crystal, symmetry, case, theory, photon energy at which the absorption coefficient reaches 10 μm⁻¹ [eV], reflectance (589 nm) [%], refractive index n (λ = 589 nm), k at 589 nm, refractive index n (λ = 193 nm), k at 193 nm
HfSe3, P21/m, -1% biaxial strain in the (001) plane, r²SCAN, 1.708, 33.89, 3.513, 0.942, 1.870, 2.171
ZrS2O8, "C2/m, no. 12", at the lattice parameters of PtS2O8, HSE06, 6.024, 7.079, 1.725, 0.000, 2.175, 0.516